Simulation summary

Co-Ni-In compound CoNi5In2 [I4/mmm] by SevenNet-0 (machine-learned potential) -> formation energy 0.0 eV per atom
scheelite-type CaMoO4 [I41/a], Cr substituting for Ca, 1 in 4 by BLYP -> calculated gap between filled and empty levels 0.452 eV
RbAg3CdC6N6 [P312], neutral C vacancy, 34-atom cell by PBEsol -> calculated widest gap near the Fermi level 1.179 eV, calculated gap between filled and empty levels 1.179 eV
Ba3MoO6 (barium molybdenum oxide) [C2/m], (010) facet, 12.1 Å thick film by r2SCAN+D3(BJ) (remark: doubtful: the cells may differ in a second way, such as a distortion that only some of them made, so their differences needn't come from the stated change) -> surface energy 0.8 J/m²
Ge1 In1 S3 [P-31m], atomically thin sheet, 2-layer-thick film by PBEsol+D3(BJ) -> cleavage energy 0.5 J/m²
Nb-W-Rh-Ni compound Nb3WRh4Ni8 [I4/mmm] by WC (remark: doubtful: it includes the strain energy of another functional's geometry) -> formation energy -0.3 eV per atom
InCrO3 [R-3], neutral In-on-Cr antisite, 40-atom cell, from the pure elements by HSE06 (remark: doubtful: it includes the strain energy of another functional's geometry) -> formation energy 2.1 eV
Hf-Nb-Al compound Hf3NbAl8 [R3m] by r2SCAN+SOC -> density of states within about 0.4 eV of the Fermi level 0.391 states/eV per atom
Ti5NbAl6 [Immm], (001) surface, 5.9 Å film by r2SCAN -> density of states within about 0.2 eV of the Fermi level 0.998 states/eV per atom
GaTaO4 (gallium tantalum oxide) [Pbcn], (010) facet, 11.6 Å thick film by PBEsol -> ionization energy 7.1 eV
Mg2SeI2 [P-3m1], sheet, 1 layer by rVV10 -> calculated smallest direct gap 2.858 eV
Ga3PAs2 [Pm], neutral As vacancy (site 4 of 4), 24-atom cell, from the pure elements by HSE06 (remark: doubtful: it includes the strain energy of another functional's geometry) -> formation energy 3.5 eV